First-principles data

PET-MAD-S 1.6 (machine-learned potential) predicts that HfTi₃CP₃ (space group #160) has a shear modulus (Hill average) of 93.81 GPa, a Young's modulus (Hill average) of 235.9 GPa, an elastic constant C11 of 273.2 GPa, an elastic constant C12 of 98.07 GPa, an elastic constant C13 of 118.2 GPa and an elastic constant C33 of 242.6 GPa. LDA gives Ge2C3 (space group R-3m) (at 4.5 GPa) a volume of 10.2 Å³ per atom. rSCAN predicts that zincblende SiGe (space group #216) has a calculated smallest direct gap of 2.071 eV. PBEsol predicts that RbNbO₃ (rubidium niobium oxide) (space group #99) has a bulk modulus of 59 GPa.